First-principles data

Si(110), with one H on each top Si atom, reaction Si-H* + MoO2Cl2 → Si-Cl* + MoHO2Cl, 1.25 nm² cell by rev-vdW-DF2//r2SCAN+rVV10 (remark: not checked against measurements) -> final-state energy with products adsorbed, relative to reactants at infinite separation 0.17 eV, reaction energy from the separated reactants to the separated products 0.51 eV, gaseous product desorption energy 0.34 eV
the reaction AlCl3* → AlCl2* + Cl* on Al-terminated RuAl(100) by optB88-vdW//rev-vdW-DF2 (remark: the same calculation in rev-vdW-DF2 missed its lab check; no saddle was found on the path) -> forward barrier on the proposed reaction coordinate, measured from the adsorbed reactant 0.54 eV, highest energy on the proposed pathway, relative to the vapor-phase reactant -2.03 eV
SiH₂Cl₂ adsorbed on Ir(111)-(2×2)-O with 0.25 ML O in fcc hollows, adsorbed without dissociation, 0.98/nm² by r2SCAN+rVV10 (remark: not checked against measurements; at best metastable, as a reacted form is lower in r2SCAN+rVV10) -> Ead (negative values indicate attraction to the surface) -0.87 eV
zinc blende GaN with Sb on 8.33% of the cation sites, stress-free, one quasi-random Ga44Sb4N48 cell by GGA-PBEsol (remark: not checked against measurements) -> a 4.553 angstrom
one Y atom on free-standing monolayer h-BN with a single B vacancy whose 3 rim atoms are replaced by O, at the transition state for passing through by r2SCAN+rVV10 -> distance of the atom from the monolayer mid-plane 0.61 angstrom, Bader partial charge of yttrium 1.55 e, Hirshfeld spin moment of Y 0.78 μ_B, spin moment of the whole cell (N↑ − N↓) 1 μ_B, distance of closest approach between Y and N atoms 2.21 angstrom, distance of closest approach between Y and O atoms 2.24 angstrom
elementary step Mo(HCl)(NH)Cl₂* → Mo(NH)Cl₂* + HCl* on the Mo/N termination of β-Mo₂N(001) by RPBE//rev-vdW-DF2 -> forward barrier Ea,fwd, referenced to the adsorbed reactant 0.01 eV
gas-phase SiH₂Cl₂ activation by Co(CO)₂(NO) through oxidative addition to yield CoH(SiHCl₂)(CO)₂(NO) by transition-state theory with Eckart tunneling on r2SCAN-D4//ωB97X-D3(BJ) (remark: the same calculation in ωB97M-V missed its lab check on rates; in ωB97M-V at 300 °C it's limited by the product's own Gibbs energy, so only an upper bound; spin-contaminated; part of the path wasn't followed, so the barrier may be higher; overstated, as the saddle lies below the reactants; may be far slower at low pressure; the bond is only partly broken in the product) -> log10 k_HPL at 100 °C (k in cm³/molecule/s) -9.5, log10 k_HPL at 200 °C (k in cm³/molecule/s) -9.5, log10 k_HPL at 300 °C (k in cm³/molecule/s) -9.5, log10 k_HPL at 400 °C (k in cm³/molecule/s) -9.9
a-SiO₂ with 4.1 OH/nm², reaction O-H* + SiMe3Cl → O-SiMe2Cl* + CH4 (first ligand exchange), 1.45 nm² surface cell by HSE06-D3(BJ)//r2SCAN+rVV10 (remark: r2SCAN+rVV10 missed its lab check on barriers; one patch of a glass that a learned potential made) -> surface reaction barrier from the adsorbed reactant, E_act 2.13 eV, apparent barrier referenced to separated reactants 1.14 eV, Eb,rev referenced to the adsorbed products 3.12 eV, maximum uphill energy along the full pathway through desorption, from any state to any later one 2.13 eV